Calculated properties

BEEF-vdW gives Pd4Pt6Si5 (C2) a density of states within about 0.4 eV of the Fermi level of 0.346 states/eV per atom.
GLLB-SC predicts that the (100) facet of GaSe2Tl (I4/mcm) (4.0 Å film) has a calculated smallest direct gap of 2.050 eV.
r²SCAN predicts that the (100) surface of Rb2CrCl4 (I4/mmm) (12.4 Å film) has a surface energy of 0.21 J/m².
r²SCAN predicts that Ta4NiPt (I422) has a density of states within about 0.4 eV of the Fermi level of 0.742 states/eV per atom, a shear modulus (Hill average) of 106.0 GPa, a Young's modulus (Hill average) of 277.3 GPa, an energy of mixing from Ta2Ni and Ta2Pt in the I4/mcm structure of -5.224 meV/atom, a Poisson's ratio (Hill average) of 0.308 and a longitudinal speed of sound in a polycrystal of 4.834 km/s.
r²SCAN gives Nb3TiC2Ge2 (P3m1) a lattice constant a of 3.198 Å and a lattice constant c of 12.74 Å.
r²SCAN+SOC gives the Sb_Si defect (4-fold site) in AgLa2Pd4Si3 (P-4m2) (1 in 12) a density of states within about 0.4 eV of the Fermi level of 0.516 states/eV per atom.
GGA-PBEsol predicts that a (110)-cut slab of RhRuTiZn (about 9 Å thick, with Ir for the outermost Rh) has a calculated band gap of 0.00 eV.
r²SCAN gives a neutral Pt vacancy in Pt2Pd7 (P-31m) (27-atom cell, Pd-rich) a formation energy of 1.28 eV.